Computed values

low-density amorphous InGaZnO4 (4.75 g/cm³), O vacancy (charge +1; the missing O was bonded to 2 In, 1 Ga and 1 Zn; nearest metals Ga at 1.9 Å, Zn at 2.4 Å, In at 2.7 Å, In at 2.8 Å and Zn at 3.4 Å) by LAK on r²SCAN geometries (remark: not checked against measurements; a learned potential made the glass; this form is never the stable one in HSE06) => overall ESR hyperfine broadening from In, Ga and H nuclei (standard deviation σ) 270.6 mT, RMS field spread σB of the whole In, Ga and H EPR hyperfine pattern about its center of gravity (largest single-nucleus contribution excluded) 6.8 mT, spin delocalization (participation ratio, fraction of the ~170-atom cell) 0.043
cubic AlNi [Pm-3m], palladium-on-aluminum substitution by DFT (PBEsol) (remark: not checked against measurements) => relative formation energy of Pd (most stable site = 0) under extreme Ni-rich conditions, at which a native defect forms at no energy cost 0.00 eV, relative formation energy of Pd (most stable site = 0) under extreme Al-rich conditions, at which a native defect forms at no energy cost 1.90 eV, formation energy relative to the most stable Pd site, at the midpoint of the chemical potential range 0.90 eV
gas-phase ion-pair formation e⁻ + Hf(NMe2)2(OH)2 → Hf(NMe2)2(OH)⁺ + OH⁻ + e⁻ by B2GP-PLYP-D3(BJ)//ωB97X-D3(BJ) (remark: not checked against measurements) => 0 K thermochemical limit for the reaction 9.52 eV
subsurface interstitial N under the Si-terminated hexagonal MoSi2(10-11) surface, 1.4 N atoms/nm², most stable site up to 2.15 Å deep by r²SCAN+rVV10 on rescaled rev-vdW-DF2 geometries (remark: the same calculation in rev-vdW-DF2 missed its lab check on pure metals) => ΔE_abs for NH3(g) → N(abs) + 3/2 H2(g) (negative if exothermic) 1.61 eV, E − E(N on surface) 1.16 eV